amorphous InGaZnO4 of low density (5.53 g/cm³), O atom (bonded to 3 In and 1 Ga at 1.88 to 2.44 Å), defect-free, quenched sample 1
functional: HSE06 on r²SCAN geometries
remark: such values missed their lab check; a learned potential made the glass
¹⁷O quadrupole coupling constant (C_Q): 3.34 MHz